Computed values

Pm-3m Ti3AlN (100) on top of Pm-3m KMgF3 (100)
functional: r2SCAN+rVV10
remark: this method failed a lab check: work of separation
work of separation W_sep: 1.43 J/m²

Fm-3m Ar (111) on top of Fm-3m Li2O (111)
functional: r2SCAN+rVV10
work of separation W_sep: 0.126 J/m²
shortest interatomic distance across the interface: 2.93 Å
interfacial dipole: -0.193 eV